Calculated properties

Calculations on tetragonal zirconium tin oxide ZrSnO4 [I-4m2] with r2SCAN meta-GGA (remark: doubtful) yield a lattice thermal conductivity in the c direction at room temperature of 11.77 W/m·K.
With DFT (PBEsol), we obtain for tetragonal PTO [P4mm] (remark: doubtful: two programs disagree under PBEsol) a lattice thermal conductivity in the c direction at room temperature of 3.466 W/m·K. In experiments on PbTiO3 (P4mm), the thermal conductivity is 2 W/(m K) (single crystal).
Calculations on hexagonal indium gallium aluminum nitride InGaAlN3 [P6_3mc] with r2SCAN meta-GGA (remark: doubtful: two programs disagree under PBEsol) yield a lattice thermal conductivity in the c direction at room temperature of 44.86 W/m·K.
Calculations on tetragonal magnesium cadmium oxide Mg2CdO3 [I4/mmm] with DFT (PBEsol) (remark: doubtful) yield a lattice thermal conductivity in the c direction at room temperature of 3.589 W/m·K.